DFT results

tetragonal germanium(IV) oxide, Ru(Ge), charge +1, spin 3/2, about D2h symmetry, nucleus: Ge with 6 O at 1.85 to 1.91 Å, 2.93 Å from the atom with the most spin, mean of 2 alike | r2SCAN on HSE06 geometries (remark: the isotropic part lacks core polarization) | isotropic hyperfine coupling A_iso of the ⁷³Ge nucleus: -8.07 MHz | ⁷³Ge axial hyperfine parameter b (defined by A∥ = a + 2b): -0.40 MHz
zinc-blende Si0.5Ge0.5, Y(Si), an ordered alloy, charge 0, spin 1/2, about Cs symmetry, nucleus: Ge with 4 Si at 2.40 to 2.42 Å, 3.24 Å from the atom with the most spin | r2SCAN on HSE06 geometries (remark: sensitive to the k-mesh; rough, as it's sensitive to the k-mesh; the isotropic part lacks core polarization) | isotropic hyperfine coupling A_iso of the ⁷³Ge nucleus: -11.1 MHz | ⁷³Ge axial hyperfine parameter b (defined by A∥ = a + 2b): -0.95 MHz
diamond-cubic Ge (space group Fd-3m), N on Ge's site next to a vacancy of Ge, at the measured lattice, charge 0, spin 1/2, about Cs symmetry, nucleus: Ge with 4 Ge at 2.45 to 2.46 Å, 4.13 Å from the atom with the most spin | PBEsol on HSE06 geometries (remark: probably depends on the cell's size; sensitive to the k-mesh; rough, as it's sensitive to the k-mesh; the isotropic part lacks core polarization) | isotropic hyperfine coupling A_iso of the ⁷³Ge nucleus: -5.05 MHz | ⁷³Ge axial hyperfine parameter b (defined by A∥ = a + 2b): -1.82 MHz